Formula & Case & Theory & Remark & E$_{seg}$ relative to a substitutional site in bulk Mo (negative if bound) [eV] \\
\hline
bcc Mo Σ13 (431)[$\bar{1}$11] symmetric tilt grain boundary containing Ge & substituting on the most compressed Mo site, one solute atom per 1.01 nm² & r2SCAN meta-GGA & this method missed its lab check & -0.73 \\